Simulation summary

With r²SCAN+rVV10, we obtain for K2AgCdBr6 (space group P21/c) a volume of 30.0 Å³ per atom.
With r²SCAN, we obtain for CuCrTiS4 (space group P2) a distance to the next valence band of its spin of 0.30 eV.
Calculations on C16H9NO2S (space group P-1) with r²SCAN+rVV10 yield a quadrupole coupling size (S) of 26.8 MHz and a highest NQR line (S) of 14.2 MHz.
Calculations on Mg6Au5Zn (space group Immm) with r²SCAN yield a colour CIELAB (L*) of 95, a colour CIELAB (a*) of 0.00, a colour CIELAB (b*) of 0.00 and a colour CIELAB (C*) of 0.00.